Compound	Symmetry	Method	Result
V2SiO5	Fddd, no. 70	r²SCAN+U	r2SCAN+U BTE phonon MFP at 50% thermal conductivity accumulation at 300 K 19.4 nm; four-phonon contribution to the total scattering rate of heat-carrying phonons at 300 K (BTE, r2SCAN+U) 6.8 %; r2SCAN+U lattice thermal conductivity at 300 K for a grain size of 50 nm, normalized to the bulk value 63.8 %
copper vanadium oxide Cu7V6O19	P-1, no. 2	r²SCAN+U	r2SCAN+U BTE phonon MFP at 50% thermal conductivity accumulation at 300 K 31.0 nm; four-phonon contribution to the total scattering rate of heat-carrying phonons at 300 K (BTE, r2SCAN+U) 12.9 %
chromium trifluoride (CrF3)	R-3c, no. 167	r²SCAN+U	r2SCAN+U BTE phonon MFP at 50% thermal conductivity accumulation at 300 K 34.5 nm; four-phonon contribution to the total scattering rate of heat-carrying phonons at 300 K (BTE, r2SCAN+U) 6.4 %
magnesium manganese oxide MgMnO3	R-3, no. 148	r²SCAN+U	r2SCAN+U BTE phonon MFP at 50% thermal conductivity accumulation at 300 K 59.3 nm; four-phonon contribution to the total scattering rate of heat-carrying phonons at 300 K (BTE, r2SCAN+U) 3.8 %
zinc nickel tantalum oxide Zn2NiTa2O8	C2/c, no. 15	r²SCAN+U	r2SCAN+U BTE phonon MFP at 50% thermal conductivity accumulation at 300 K 51.0 nm; four-phonon contribution to the total scattering rate of heat-carrying phonons at 300 K (BTE, r2SCAN+U) 6.0 %
bismuth nickel oxide Bi2NiO6	P4_2/mnm, no. 136	r²SCAN+U	r2SCAN+U BTE phonon MFP at 50% thermal conductivity accumulation at 300 K 53.0 nm; four-phonon contribution to the total scattering rate of heat-carrying phonons at 300 K (BTE, r2SCAN+U) 7.0 %
KNiAsO4	R-3, no. 148	r²SCAN+U	r2SCAN+U BTE phonon MFP at 50% thermal conductivity accumulation at 300 K 59.8 nm; four-phonon contribution to the total scattering rate of heat-carrying phonons at 300 K (BTE, r2SCAN+U) 8.5 %
zirconium molybdenum oxide Zr2MoO6	P-1, no. 2	r²SCAN+U	r2SCAN+U BTE phonon MFP at 50% thermal conductivity accumulation at 300 K 52.1 nm; four-phonon contribution to the total scattering rate of heat-carrying phonons at 300 K (BTE, r2SCAN+U) 2.0 %